Computed values

Q: What does BLYP give for orthorhombic La8IrRuZn6 intermetallic (space group Cmmm) (remark: doubtful: it includes the strain energy of another functional's geometry)?
A: The alloy formation enthalpy from the I4/mmm parent compounds La4RuZn3 and La4IrZn3 is -0.682 meV atom⁻¹.